First-principles data

diamond-cubic Ge (Fd-3m), N on Ge's site, charge -1 / PBEsol (remark: from a small supercell, whose images affect the defect strongly; the host's gap nearly or wholly closes in this functional; the force constants are rough) / k_stretch(N–Ge) for the 4 nearest Ge atoms: 2.3 eV/Å²